{"formula": "ilmenite-type SnTiO3", "sg": "R-3", "xc": "MS2", "remark": "doubtful: it includes the strain energy of another functional's geometry", "enthalpy of formation [eV/atom]": -2.50}